DFT results

Compound & Space group & System & Functional & Density of states within about 0.4 eV of the Fermi level [states/eV per atom] \\
\hline
Ge3Sn & P3m1 & Al substituting for Ge (next to 1 Ge and 3 Sn), 1 in 27 & r2SCAN & 0.108 \\